First-principles data

1. Pd5Pt5Cu2 (space group C2/m): r2SCAN palladium 4d occupation number per atom 9.3, occupied Pd 4d band centre relative to E$_F$ -2.83 eV, platinum 5d occupation number per atom 9.0, occupied Pt 5d band centre relative to E$_F$ -3.13 eV, copper 3d occupation number per atom 9.7, occupied Cu 3d band centre relative to E$_F$ -2.09 eV
2. AgSiF₅ (space group C2/c): r2SCAN silver 4d occupation number per atom 10, Ag 4d-band center vs. VBM (occupied states) -0.50 eV, silicon 3p occupation number per atom 0.6, Si 3p-band center vs. VBM (occupied states) -6.88 eV, fluorine 2p occupation number per atom 5.6, F 2p-band center vs. VBM (occupied states) -4.52 eV